{"compound": "IrCo4", "space_group": "No. 87", "method": "r²SCAN+SOC", "density of states within about 0.2 eV of the Fermi level [states/eV per atom]": 0.877, "largest spin moment on one atom [μB]": 1.897, "largest orbital moment on one atom, in size [μB]": 0.090}
{"compound": "Mo4AlGeC2", "space_group": "P-6m2", "system": "-2.4% biaxial strain in the (10-10) plane", "method": "optB88-vdW", "density of states within about 0.2 eV of the Fermi level [states/eV per atom]": 0.558}
{"compound": "Ni3C (trinickel carbide)", "space_group": "No. 182", "system": "+2.25% equibiaxial strain in (10-10)", "method": "r2SCAN", "density of states within about 0.2 eV of the Fermi level [states/eV per atom]": 0.620, "energy relative to the unstrained cell [meV/atom]": 8.525, "mean in-plane stress, positive in tension [GPa]": 6.315}
{"compound": "ZrTaNb", "space_group": "No. 156", "system": "-3.6% equibiaxial strain in (0001)", "method": "HSE06", "density of states within about 0.2 eV of the Fermi level [states/eV per atom]": 0.878, "mean Fermi velocity [10⁵ m/s]": 4.139}
{"compound": "Ta3Cr3Ge2", "space_group": "No. 155", "method": "TPSS", "density of states within about 0.2 eV of the Fermi level [states/eV per atom]": 0.510}
{"compound": "SnNbMoS6", "space_group": "No. 156", "method": "TPSS", "density of states within about 0.2 eV of the Fermi level [states/eV per atom]": 0.378}
{"compound": "InGa3N3Sb", "space_group": "No. 8", "system": "+2.4% equibiaxial strain in (001)", "method": "r2SCAN", "remark": "doubtful", "density of states within about 0.2 eV of the Fermi level [states/eV per atom]": 0.143, "energy relative to the unstrained cell [meV/atom]": 5.099}
{"compound": "Ti4TaAl5", "space_group": "P4/mmm", "method": "WC", "density of states within about 0.2 eV of the Fermi level [states/eV per atom]": 0.817}
{"compound": "Sc2AuIn3", "space_group": "No. 156", "method": "PBEsol", "density of states within about 0.2 eV of the Fermi level [states/eV per atom]": 0.289}
{"compound": "Hf3B2N", "space_group": "No. 164", "system": "+1.2% uniaxial strain parallel to [0001]", "method": "HSE06", "density of states within about 0.2 eV of the Fermi level [states/eV per atom]": 0.238, "energy relative to the unstrained cell [meV/atom]": 1.728, "uniaxial stress, positive in tension [GPa]": 3.575}
{"compound": "La4ZnPdN4", "space_group": "No. 65", "method": "LDA", "density of states within about 0.2 eV of the Fermi level [states/eV per atom]": 0.413}
{"compound": "Hf3Ti3CoSeS", "space_group": "No. 174", "method": "LDA+SOC", "density of states within about 0.2 eV of the Fermi level [states/eV per atom]": 0.668}
{"compound": "Ir8Ni", "space_group": "No. 139", "system": "+1% equibiaxial strain in (110)", "method": "LDA", "density of states within about 0.2 eV of the Fermi level [states/eV per atom]": 1.138}
{"compound": "Sr2RhFeGe2", "space_group": "P-4m2", "system": "on the lattice of Sr2RhFeSi2", "method": "GAM", "density of states within about 0.2 eV of the Fermi level [states/eV per atom]": 0.946, "spin polarisation near the Fermi level [%]": -23.41, "largest spin moment on one atom [μB]": 2.777}
{"compound": "ordered Hf0.5Zr0.5S", "space_group": "No. 51", "method": "vdW-DF3-opt2", "density of states within about 0.2 eV of the Fermi level [states/eV per atom]": 0.374}
{"compound": "Hf6CSb", "space_group": "No. 148", "method": "r²SCAN+SOC", "density of states within about 0.2 eV of the Fermi level [states/eV per atom]": 0.434}